According to BEEF-vdW on rescaled rev-vdW-DF2 geometries, Si/Ti-terminated TiSi(210) with one Ti atom 3.1 Å below the surface replaced by Ge (axes b < c < a, Ge relaxes off the site) (remark: the same calculation in rev-vdW-DF2 missed its lab check on pure metals) has a ΔE_sub (Ge from Ge(s), Ti to Ti(s)) of 3.57 eV and a segregation energy E_seg with respect to the same type of site at a depth of 5.1 Å (negative if this site is favoured) of -0.59 eV.
According to BEEF-vdW on rescaled rev-vdW-DF2 geometries, one hafnium atom incorporated substitutionally on the silicon sublattice of TiSi2 (C54 phase) 2.8 Å below the Si/Ti-terminated (131) surface (axes chosen so that a < b < c) (remark: the same calculation in rev-vdW-DF2 missed its lab check on pure metals) has a ΔE_sub (Hf from Hf(s), Si to Si(s)) of 1.10 eV and a segregation energy E_seg with respect to the same type of site at a depth of 4.6 Å (negative if this site is favoured) of -0.18 eV.